| compound | functional | remark | electron Schottky barrier [eV] | hole Schottky barrier [eV] |
|---|---|---|---|---|
| 1L-MoSi₂N₄ supported on Ru(0001) | r²SCAN+rVV10 with HSE06 band edges | this method failed a lab check: a barrier's change between two contacts, against spectra | 0.324 | 2.05 |